Calculated properties

1. Y2CdGe2 (P4/mbm, No. 127): DFT (r2SCAN) elastic shear modulus 53 GPa, Young's modulus of elasticity 130 GPa
2. Ba2ZnO3 (C2/c, No. 15): r2SCAN+rVV10 elastic shear modulus 38 GPa, Young's modulus of elasticity 101 GPa
3. cubic InAs (F-43m, No. 216): r2SCAN+rVV10 elastic shear modulus 29 GPa, Young's modulus of elasticity 74 GPa; vs expt.: shear modulus 28 GPa, Young's modulus 74 GPa
4. Nd2HgO4 (C2/m, No. 12): r2SCAN+rVV10 elastic shear modulus 45 GPa, Young's modulus of elasticity 120 GPa
5. chernovite-(Y) (YAsO4): r2SCAN+rVV10 elastic shear modulus 60 GPa, Young's modulus of elasticity 159 GPa
6. SrLaMnNbO6 (Pc, No. 7): DFT (r2SCAN) elastic shear modulus 64 GPa, Young's modulus of elasticity 167 GPa
7. Zn2V2O7 (P2_1/c, No. 14): DFT (r2SCAN) elastic shear modulus 47 GPa, Young's modulus of elasticity 122 GPa
8. Mg2Cu3Zn (P63/mmc): DFT (r2SCAN) elastic shear modulus 46 GPa, Young's modulus of elasticity 119 GPa
9. Mn3Co3Ga2 (Pmmm, No. 47): DFT (r2SCAN) elastic shear modulus 58 GPa, Young's modulus of elasticity 146 GPa
10. Ba3DyRuIrO9 (P63mc): DFT (r2SCAN) elastic shear modulus 50 GPa, Young's modulus of elasticity 132 GPa
11. ZrTiIr (Imma, No. 74): DFT (r2SCAN) elastic shear modulus 83 GPa, Young's modulus of elasticity 216 GPa
12. Y2MoRu3 (R-3m, No. 166): r2SCAN+rVV10 elastic shear modulus 49 GPa, Young's modulus of elasticity 134 GPa
13. Mg2Ni2Ge (C2/c): DFT (r2SCAN) elastic shear modulus 40 GPa, Young's modulus of elasticity 104 GPa
14. HfTi2N3 (Immm, No. 71): DFT (r2SCAN) elastic shear modulus 179 GPa, Young's modulus of elasticity 442 GPa
15. Cu7Ag3 (P4/mmm): r2SCAN+rVV10 elastic shear modulus 30 GPa, Young's modulus of elasticity 85 GPa
16. Mg2Pd4AlSn (R-3m, No. 166): DFT (r2SCAN) elastic shear modulus 51 GPa, Young's modulus of elasticity 135 GPa
17. GaSbTe (Pnma, No. 62): r2SCAN+rVV10 elastic shear modulus 21 GPa, Young's modulus of elasticity 50 GPa
18. Pu6In2C (Fm-3m, No. 225): DFT (r2SCAN) elastic shear modulus 38 GPa, Young's modulus of elasticity 95 GPa
19. Na4WO5 (P-1): DFT (r2SCAN) elastic shear modulus 48 GPa, Young's modulus of elasticity 117 GPa
20. Li2NiW2O8 (P-1, No. 2): r2SCAN+U elastic shear modulus 68 GPa, Young's modulus of elasticity 172 GPa
21. TaMnPd6 (P4/mmm): DFT (r2SCAN) elastic shear modulus 73 GPa, Young's modulus of elasticity 194 GPa
22. LiUO3 (R3c, No. 161): r2SCAN+U elastic shear modulus 60 GPa, Young's modulus of elasticity 147 GPa
23. La4SnBi2 (I-42d): DFT-PBEsol elastic shear modulus 26 GPa, Young's modulus of elasticity 68 GPa
24. Na2Lu2B2TeO10 (P2_1/c, No. 14): DFT (r2SCAN) elastic shear modulus 52 GPa, Young's modulus of elasticity 136 GPa